Computed values

Task: estimate the DFT (r2SCAN) result for a Ga atom (bonded to 4 O; 3.30 Å from the defect) at an O vacancy (charge +2; the missing O was bonded to 3 In and 1 Ga; nearest metals In at 2.1 Å, Ga at 2.3 Å, In at 2.5 Å, In at 3.0 Å and Ga at 3.3 Å) in amorphous form of InGaZnO4 (remark: not checked against measurements; a learned potential made the glass; includes a lasting rearrangement of the glass; without the cell's charged background, about 0.2 eV higher per unit of positive charge; with the core hole its sign may differ).
Answer: initial-state Ga 1s binding-energy shift (relative to its element's mean in the defect-free film) -0.05 eV and initial-state Ga 1s binding-energy shift (relative to the same atom without the defect) 0.12 eV

Task: estimate the DFT (r2SCAN) result for a Ga atom (bonded to 4 O; 2.41 Å from the defect) at interstitial H (charge -1; as a hydroxyl; nearest metals Ga at 2.4 Å, Ga at 2.6 Å, Ga at 2.7 Å, Ga at 2.8 Å and Ga at 2.9 Å) in amorphous form of Ga2O3 (remark: not checked against measurements; a learned potential made the glass; metals trap two of the electrons, and in HSE06 such forms are almost never as stable as charge +1; includes a lasting rearrangement of the glass; without the cell's charged background, about 0.2 eV higher per unit of positive charge; with the core hole its sign may differ).
Answer: initial-state Ga 1s binding-energy shift (relative to its element's mean in the defect-free film) -0.17 eV and initial-state Ga 1s binding-energy shift (relative to the same atom without the defect) -0.53 eV